First-principles data

Compound  Space group  Case  Method  Result
YLaPdCu  #216  -  HSE06  lowest optical phonon frequency at Γ (imaginary shown as negative) 49.81 1/cm
MgInZr8Ag2  #139  -  r²SCAN  lowest optical phonon frequency at Γ (imaginary shown as negative) 76.83 1/cm
In2Al4P5As  P3m1  -  r2SCAN+D3(BJ)  lowest optical phonon frequency at Γ (imaginary shown as negative) 42.59 1/cm; mean electronic dielectric constant ε_∞ 8.091; n_avg (long-wavelength limit, mean over directions) 2.845; birefringence (n_e − n_o) 0.031
chalcopyrite MgSiP2  I-42d  at 0.5 GPa  r²SCAN  lowest optical phonon frequency at Γ (imaginary shown as negative) 132.1 1/cm; κ_l,avg (300 K) 26.82 W/m·K; κ_L (⊥ c, 300 K) 26.91 W/m·K; c-axis κ_lat at 300 K 26.63 W/m·K; mean phonon thermal conductivity κ_ph at 300 K, excluding phonon-isotope scattering 27.47 W/m·K
AgAu  #51  lattice fixed to that of PdAu  PET-OMAD-S (machine-learned potential)  lowest optical phonon frequency at Γ (imaginary shown as negative) 64.22 1/cm
rock-salt tantalum monocarbide  -  uniaxial strain ∥ [111]: +3%  GGA-PBEsol  lowest optical phonon frequency at Γ (imaginary shown as negative) 538.2 1/cm
VZnAl2  #119  -  HSE06  lowest optical phonon frequency at Γ (imaginary shown as negative) 174.0 1/cm
AcKSe2  #166  -2% isotropic strain within the (0001) plane  r²SCAN  lowest optical phonon frequency at Γ (imaginary shown as negative) 87.44 1/cm; mean electronic dielectric constant ε_∞ 4.531; n_avg (long-wavelength limit, mean over directions) 2.129; birefringence (n_e − n_o) -0.228